DFT results

Formula & Space group & Case & Theory & Result \\
\hline
Ca$_{2}$CuO$_{3}$ & Immm & - & CHGNet 0.3.0 (machine-learned potential) & lowest optical phonon at the zone centre (negative if imaginary) 127.2 cm⁻¹ \\
Y3Ru2Cd & P4/mmm & - & GGA-PBEsol & lowest optical phonon at the zone centre (negative if imaginary) 62.75 cm⁻¹; resistivity from phonons at 300 K (along c) 17.58 μΩ cm; electrons' mean free path at 300 K 8.864 nm \\
tetragonal LaScCu2O2Te2 & #99 & - & r²SCAN & lowest optical phonon at the zone centre (negative if imaginary) 33.14 cm⁻¹ \\
Hf$_{2}$ZrTa$_{3}$Cr$_{6}$ & Cmmm & - & r²SCAN & lowest optical phonon at the zone centre (negative if imaginary) 91.41 cm⁻¹ \\
ScAlN$_{2}$ & R3m & under biaxial strain of +2% in the (0001) plane & PET-OMAD-S (machine-learned potential) & lowest optical phonon at the zone centre (negative if imaginary) 178.3 cm⁻¹; mean lattice thermal conductivity at 300 K 65.63 W/(m K); lattice thermal conductivity across the c axis at 300 K 74.15 W/(m K); lattice thermal conductivity along the c axis at 300 K 48.59 W/(m K); mean lattice thermal conductivity at 300 K with a single isotope of each element 65.68 W/(m K) \\
Cu$_{2}$ZnGeTe$_{3}$S & Cm & under uniaxial strain of +1.2% in the [010] direction & PET-OMAD-S (machine-learned potential) & lowest optical phonon at the zone centre (negative if imaginary) 54.93 cm⁻¹ \\
TaPt2Cu & I4/mmm & - & HSE & lowest optical phonon at the zone centre (negative if imaginary) 121.8 cm⁻¹ \\
GaAl$_{4}$As$_{5}$ & I-4m2 & - & GFN1-xTB (tight binding) & lowest optical phonon at the zone centre (negative if imaginary) 51.76 cm⁻¹ \\
Be$_{2}$Zn$_{3}$S$_{4}$Se & I-4m2 & - & r²SCAN & lowest optical phonon at the zone centre (negative if imaginary) 73.97 cm⁻¹; mean electronic relative permittivity 5.372; long-wavelength refractive index (mean over directions) 2.318; birefringence (extraordinary less ordinary index) 0.017 \\
Mn$_{3}$Fe$_{5}$ & R32 & - & PET-OMat-S (machine-learned potential) & lowest optical phonon at the zone centre (negative if imaginary) 142.7 cm⁻¹ \\
TaRu$_{3}$Al$_{2}$ & P4/mmm & - & r²SCAN & lowest optical phonon at the zone centre (negative if imaginary) 95.31 cm⁻¹ \\
LiNbO3-type ZnSnO$_{3}$ & - & +3% (11-20) biaxial strain, out-of-plane dimension fixed & GGA-PBEsol & lowest optical phonon at the zone centre (negative if imaginary) 84.84 cm⁻¹ \\
Ti3Ta2NbCu3Ru3 & Cmm2 & - & PET-OMat-S (machine-learned potential) & lowest optical phonon at the zone centre (negative if imaginary) 71.65 cm⁻¹ \\
Rb$_{2}$TeO$_{3}$ & P321 & under biaxial strain of +0.75% in the (0001) plane & HISS & lowest optical phonon at the zone centre (negative if imaginary) 55.89 cm⁻¹ \\
SrCo$_{2}$P$_{2}$ & P3$_{2}$21 & with the lattice vectors of SrIr$_{2}$P$_{2}$ & GGA-PBEsol & lowest optical phonon at the zone centre (negative if imaginary) 94.25 cm⁻¹ \\
BaLaAuO$_{4}$ & I4mm & with the lattice vectors of BaLaCuO$_{4}$ & GGA-PBEsol & lowest optical phonon at the zone centre (negative if imaginary) 60.74 cm⁻¹ \\